PBE run on tetragonal LaIrBN (P4/nmm, tetragonal) finished: magnetization M = 0.00 μB per atom